Computed values

formula & system & functional & remark & log10 of the Mo(110)/SiO₂ uptake rate ratio at 250 °C \\
\hline
clean Mo(110) compared with amorphous SiO₂ with an OH density of 4.1 nm⁻² & initial uptake of TaCl5 after the inhibitor (dimethylamino)trimethylsilane (100 Pa; a full layer wherever it stays), at 10 Pa precursor & transition-state theory on r2SCAN+rVV10 (no better than guessing on published processes) & this method missed its lab check on sticking probabilities; first steps on ideal surfaces, not a film's selectivity; one patch of a glass that a learned potential made; the slab has a lower form; this approach missed its lab check on selectivity; uptake on Mo(110) may be too high & 13.7 \\